tetragonal BaHfN₂ in P4/nmm, No. 129 by r2SCAN (remark: or more) -> m*_e along the heaviest axis 50 m_e